First-principles data

[r²SCAN ΔSCF] cubic BN in F-43m, No. 216, C_N-C_N pair, charge 0, atom: B with 2 N at 1.51 Å and 2 C at 1.63 Å, 1.6 Å from the defect (remark: such values missed their lab check, which had only other elements): initial-state B 1s binding-energy shift with respect to the pristine crystal = -0.60 eV